BaCaSn3 in P42/mmc | r2SCAN meta-GGA | nearest neighbours (Sn–Sn): 2.82 Å | nearest neighbours (Ca–Sn): 3.17 Å | nearest neighbours (Ba–Sn): 3.75 Å